| formula | system | method | remark | result |
|---|---|---|---|---|
| clean NiSi(010) surface (indexed in Pnma with b as the shortest axis) | surface Ni atom (bonded to H and 5 Si, and to Si of the adsorbate; 0.2 Å above the adsorbate-free surface's top heavy atom) beside intact adsorbed SiH3, surface coverage 0.89 nm⁻² | PBEsol ΔSCF on r²SCAN+rVV10 geometries | its lab check passed, but had no case like this; the thin slab distorts; the surface is metastable, as it has a lower form; at best metastable, as a reacted form is lower | Ni 2p3/2 binding energy shift relative to the substrate peak -0.51 eV |
| bare Ni(111) | surface Ni atom (bonded to 12 Ni; 2.0 Å below the surface's top heavy atom; one of 16 alike) | r²SCAN ΔSCF on r²SCAN+rVV10 geometries | about the mean of a spin-split line | Ni 2p3/2 binding energy shift relative to the substrate peak -0.09 eV; initial-state term of ΔE$_{B}$(Ni 2p3/2) relative to the substrate line 0.05 eV; core-hole screening contribution to the Ni 2p3/2 BE shift relative to the substrate signal -0.14 eV |